formula; space group; case; functional; remark; result
(001) MgRhZn surface; I4/mmm; 13.6 Å thick film; DFT-LDA; doubtful; electronic DOS in a window of about ±0.2 eV centered on the Fermi energy 0.464 states/eV per atom
YFePdSi₂; I4̄m2; neutral native Fe interstitial, supercell of 25 atoms; r2SCAN meta-GGA; -; maximum host-atom displacement 0.286 Å
Si₅GeSn₄; I4̄m2; -; r2SCAN meta-GGA; -; "a 4.186 Å; cell length c 29.68 Å"
MgCd₂STe₂; Cm; -; HISS+SOC; -; computed band gap 2.06 eV